Calculated properties

Compound  Space group  Method  Computed band gap [eV]
double perovskite LuNaCs$_{2}$Cl$_{6}$  -  G0W0 with spin-orbit coupling  8.55
Cu$_{4}$SiAs$_{3}$P$_{5}$  P$\bar{1}$, No. 2  HSE  1.59
ThZnN$_{2}$  Pna2$_{1}$, No. 33  HSE  1.63
Cs2CuF6  I4/mmm  HSE  2.25